SevenNet-l3i5 (machine-learned potential) gives MgAgSeSO₆ [Cm] (remark: doubtful: the cell and its end members may not have kept one structure) an enthalpy of mixing ΔH_mix from the C2/m end members MgAgSe₂O₆ and MgAgS₂O₆ of 24.23 meV per atom.